Calculations on Cu5InSe4 in P63/mmc with r2SCAN+rVV10 yield a volume per atom of 19.4 Å³ per atom. With HSE06 with spin-orbit coupling, we obtain for trigonal bismuth monochloride (BiCl) in P-3m1, trigonal an E_g,dir − E_g (HSE06+SOC) of 0.27 eV, a decrease in the HSE06 bandgap on including SOC of -0.91 eV and an E_g (HSE06, no SOC) of 0.00 eV. With HSE06+D3, we obtain for triclinic HfSbSiSe₆ in P-1, triclinic a volume per atom of 24.9 Å³ per atom. With a learned potential, on a structure that the potential relaxed and DFT didn't, we obtain for tetragonal YRuSb₂ in P4/nmm, tetragonal a mean atomic volume of the structure optimised with a machine-learned potential and not with DFT of 22.31 Å³ per atom, a ΔE_f with both energy and relaxation from an ML potential instead of DFT of -0.739 eV atom⁻¹ and an energy relative to competing phases from a machine-learning potential, on a geometry optimized with the potential but not with DFT of 64 meV/atom. With r2SCAN+rVV10, we obtain for cubic Y₄CoPd₃Sb₄ (100) in P-43m, cubic a surface energy per unit area of 1.28 J m⁻². With DFT (r2SCAN), we obtain for PdN2O2F4 in Cmce a magnetic moment per atom of 0.00 μB/atom. With hybrid DFT (HSE06), we obtain for tetragonal NaMn₆O₈(PO₄) in I4₁/acd, tetragonal a calculated E_g^dir of 2.69 eV and a ρ of 4.61 g/cc. Calculations on AlGe in Cmcm with DFT (r2SCAN) yield a ΔH_f of 0.01 eV atom⁻¹. Calculations on monoclinic AgGa₂ZrO₆ in C2/c, monoclinic with DFT (r2SCAN) yield a magnetic moment per atom of 0.00 μB/atom. With DFT (r2SCAN), we obtain for orthorhombic Y₅ThCo₃C₆ (310) in Imm2, orthorhombic a surface energy per unit area of 1.16 J m⁻². With r2SCAN+U, we obtain for trigonal CrRuTcO₃F₆ in P3c1, trigonal a volume per atom of 12.0 Å³ per atom. With DFT (r2SCAN), we obtain for monoclinic AgHg₆InSi₄O₄F₂₄ (201) in C2, monoclinic a surface energy per unit area of 0.34 J m⁻². With r2SCAN+DMFT at 600 K with a fixed double counting, we obtain for tetragonal Co₂PdIn₂ in I4/mmm, tetragonal (double counting: fixed, bands: r2scan, kelvin: 600) a proportion of states on the magnetic ions at the poorer edge of the DMFT band gap, defined as 0 if the gap is absent or set by a broad band of 0.00 %. With DD-RSH-CAM, we obtain for tetragonal magnesium sulfide (MgS) in P4₂/mnm, tetragonal a calculated energy by which the lowest direct gap exceeds the band gap with the DD-RSH-CAM functional of 0.00 eV. With DFT (r2SCAN), we obtain for monoclinic Ta₄CuC in Pm, monoclinic a magnetic moment per atom of 0.00 μB/atom. With r2SCAN+rVV10, we obtain for tetragonal AgAl₂SbSe₂ in I-4m2, tetragonal a ΔH_f of -0.48 eV atom⁻¹. Calculations on monoclinic Cu₂NiWS₅ in P2₁/m, monoclinic with HSE06+D3 yield a calculated E_g of 0.00 eV. With r2SCAN fit to orders, we obtain for tetragonal NdMnSbO in P4/nmm, tetragonal (transition: Néel) a Curie-Weiss temperature from energy mapping of -1724 K. Calculations on tetragonal Nb₅GaSb₂ in I4/mcm, tetragonal with DFT (r2SCAN) yield a modulus of rigidity of 94 GPa and a modulus of elasticity of 239 GPa. With DFT (r2SCAN), we obtain for hexagonal MnCo₃ (0001) in P6₃/mmc, hexagonal an E_vac − E_F of 4.48 eV. Calculations on trigonal Ca₃In₃O₄ in P-3m1, trigonal (spin-unpolarized) with DFT (r2SCAN) yield a ΔH_f of -2.13 eV atom⁻¹. Calculations on hexagonal Ti₃(CN₂)₄ in P6₃/mmc, hexagonal with DFT (r2SCAN) (remark: the magnetic order is undecided) yield a largest atomic magnetic moment of 0.78 μ_B, a magnetic polarization J of 0.00 T, a magnitude of the spin polarization at the Fermi level of 0.00 % and an energy gain of the FM state over the most stable alternative spin configuration of -23 meV per magnetic atom. Calculations on α-Sr₂VO₄ in I4/mmm, tetragonal (start: r²SCAN) with spin-polarised G0W0@r2SCAN yield an energy of the lowest unoccupied d state above the CBM (G0W0 from r2SCAN) of 0.00 eV. With r2SCAN+rVV10, we obtain for tetragonal NbMn₂ in I4/mmm, tetragonal a ρ of 7.32 g/cc, a decomposition energy (negative if stable) of 59 meV/atom, a cohesive energy E_c of 4.58 eV atom⁻¹ and a DOS at the Fermi level of 0.48 per eV per atom.